First-principles data

crystal & system & theory & remark & result \\
\hline
isolated neutral N–Cr atom pair & lowest electronic state found, relative to the separate atoms & scalar-relativistic ωB97M-V & not checked against measurements & E$_{int}$ at R = 0.8 Å 57.21 eV; E$_{int}$ at R = 0.9 Å 30.04 eV; E$_{int}$ at R = 1 Å 15.01 eV; E$_{int}$ at R = 1.1 Å 6.350 eV; E$_{int}$ at R = 1.2 Å 1.318 eV; E$_{int}$ at R = 1.3 Å -1.441 eV \\
isolated neutral Li–Tc atom pair & lowest electronic state found, relative to the separate atoms & scalar-relativistic r2SCAN & not checked against measurements; r2SCAN's free Tc atom has a configuration that isn't the lowest in CCSD(T) & E$_{int}$ at R = 0.6 Å 170.4 eV; E$_{int}$ at R = 0.7 Å 102.7 eV; E$_{int}$ at R = 0.8 Å 63.55 eV; E$_{int}$ at R = 0.9 Å 39.54 eV; E$_{int}$ at R = 1 Å 24.59 eV; E$_{int}$ at R = 1.1 Å 15.38 eV \\
isolated neutral Al–S atom pair & lowest electronic state found, relative to the separate atoms & scalar-relativistic r2SCAN & not checked against measurements & E$_{int}$ at R = 0.125 Å 10564.1 eV; E$_{int}$ at R = 0.15 Å 7755.4 eV; E$_{int}$ at R = 0.2 Å 4521.8 eV; E$_{int}$ at R = 0.25 Å 2840.9 eV; E$_{int}$ at R = 0.3 Å 1906.0 eV; E$_{int}$ at R = 0.35 Å 1356.6 eV \\
isolated neutral Li–Cu atom pair & lowest electronic state found, relative to the separate atoms & scalar-relativistic MP2 & not checked against measurements & E$_{int}$ at R = 1.3 Å 3.211 eV; E$_{int}$ at R = 1.4 Å 1.690 eV; E$_{int}$ at R = 1.5 Å 0.593 eV; E$_{int}$ at R = 1.6 Å -0.207 eV; E$_{int}$ at R = 1.8 Å -1.192 eV \\
an isolated pair of neutral Y and Rh atoms & lowest electronic state found, relative to the separate atoms & scalar-relativistic MP2 & not checked against measurements; far from CCSD(T), as second order isn't enough & E$_{int}$ at R = 1.8 Å -5.018 eV; E$_{int}$ at R = 2 Å -6.670 eV \\
isolated neutral Tc–Hf atom pair & lowest electronic state found, relative to the separate atoms & scalar-relativistic ωB97M-V & not checked against measurements & E$_{int}$ at R = 0.35 Å 10340.1 eV; E$_{int}$ at R = 0.4 Å 7073.4 eV; E$_{int}$ at R = 0.45 Å 4945.9 eV; E$_{int}$ at R = 0.5 Å 3470.5 eV; E$_{int}$ at R = 0.6 Å 1820.5 eV; E$_{int}$ at R = 0.7 Å 1029.9 eV \\
isolated neutral Si–Pt atom pair & lowest electronic state found, relative to the separate atoms & scalar-relativistic Hartree-Fock & not checked against measurements; lacks spin-orbit coupling, which matters here & E$_{int}$ at R = 0.9 Å 197.8 eV; E$_{int}$ at R = 1 Å 123.2 eV; E$_{int}$ at R = 1.1 Å 76.31 eV; E$_{int}$ at R = 1.2 Å 47.11 eV; E$_{int}$ at R = 1.3 Å 28.76 eV; E$_{int}$ at R = 1.4 Å 16.82 eV \\
isolated neutral N–Cd atom pair & lowest electronic state found, relative to the separate atoms & scalar-relativistic MP2 & not checked against measurements & E$_{int}$ at R = 1 Å 51.17 eV; E$_{int}$ at R = 1.1 Å 32.58 eV; E$_{int}$ at R = 1.2 Å 20.69 eV; E$_{int}$ at R = 1.3 Å 13.45 eV; E$_{int}$ at R = 1.4 Å 8.047 eV; E$_{int}$ at R = 1.5 Å 4.897 eV \\
isolated neutral Ba–Pb atom pair & lowest electronic state found, relative to the separate atoms & scalar-relativistic MP2 & not checked against measurements; less sure, as one determinant describes the pair poorly & E$_{int}$ at R = 0.7 Å 1586.8 eV \\
isolated neutral Be–Hg atom pair & lowest electronic state found, relative to the separate atoms & scalar-relativistic CCSD(T) & not checked against measurements & E$_{int}$ at R = 1.1 Å 32.08 eV; E$_{int}$ at R = 1.2 Å 21.66 eV; E$_{int}$ at R = 1.3 Å 14.83 eV; E$_{int}$ at R = 1.4 Å 10.23 eV; E$_{int}$ at R = 1.5 Å 7.078 eV; E$_{int}$ at R = 1.6 Å 4.896 eV \\
isolated neutral Na–Ge atom pair & lowest electronic state found, relative to the separate atoms & scalar-relativistic ωB97M-V & not checked against measurements & E$_{int}$ at R = 1.6 Å 5.902 eV; E$_{int}$ at R = 1.8 Å 2.500 eV; E$_{int}$ at R = 2 Å 0.562 eV; E$_{int}$ at R = 2.2 Å -0.480 eV; E$_{int}$ at R = 2.4 Å -0.983 eV \\
isolated neutral Na–Xe atom pair & lowest electronic state found, relative to the separate atoms & scalar-relativistic Hartree-Fock & not checked against measurements & E$_{int}$ at R = 2 Å 4.616 eV; E$_{int}$ at R = 2.2 Å 2.518 eV; E$_{int}$ at R = 2.4 Å 1.416 eV; E$_{int}$ at R = 2.6 Å 0.839 eV; E$_{int}$ at R = 2.8 Å 0.531 eV; E$_{int}$ at R = 3 Å 0.360 eV \\
an isolated pair of neutral Na and Ar atoms & lowest electronic state found, relative to the separate atoms & scalar-relativistic LDA & not checked against measurements & E$_{int}$ at R = 2.6 Å 0.114 eV; E$_{int}$ at R = 2.8 Å 0.045 eV; E$_{int}$ at R = 3 Å 0.009 eV; E$_{int}$ at R = 3.25 Å -0.015 eV \\
an isolated pair of neutral Ne and Cs atoms & lowest electronic state found, relative to the separate atoms & scalar-relativistic Hartree-Fock & not checked against measurements & E$_{int}$ at R = 1.2 Å 43.73 eV; E$_{int}$ at R = 1.3 Å 30.90 eV; E$_{int}$ at R = 1.4 Å 22.35 eV; E$_{int}$ at R = 1.5 Å 16.35 eV; E$_{int}$ at R = 1.6 Å 11.96 eV; E$_{int}$ at R = 1.8 Å 6.295 eV \\
isolated neutral He–Li atom pair & lowest electronic state found, relative to the separate atoms & scalar-relativistic MP2 & not checked against measurements & E$_{int}$ at R = 2 Å 0.259 eV; E$_{int}$ at R = 2.2 Å 0.210 eV; E$_{int}$ at R = 2.4 Å 0.166 eV; E$_{int}$ at R = 2.6 Å 0.127 eV; E$_{int}$ at R = 2.8 Å 0.095 eV; E$_{int}$ at R = 3 Å 0.069 eV \\
isolated neutral Ga–Se atom pair & lowest electronic state found, relative to the separate atoms & scalar-relativistic ωB97M-V & not checked against measurements & E$_{int}$ at R = 0.6 Å 935.7 eV; E$_{int}$ at R = 0.7 Å 543.7 eV; E$_{int}$ at R = 0.8 Å 305.3 eV; E$_{int}$ at R = 0.9 Å 178.7 eV; E$_{int}$ at R = 1 Å 108.8 eV; E$_{int}$ at R = 1.1 Å 68.03 eV \\